Calculated properties

At the PBEsol level, GeSi5 (Pm) (+2.4% shear strain between [010] and [001]) (remark: doubtful: the gap is so narrow that the bands may be inverted) shows a hole effective mass (harmonic mean over directions) of 0.201 m_e.
According to PBEsol, YLaO3 (P3m1) (-2% [0001] uniaxial strain) has a cell volume per atom of 14 Å³ per atom.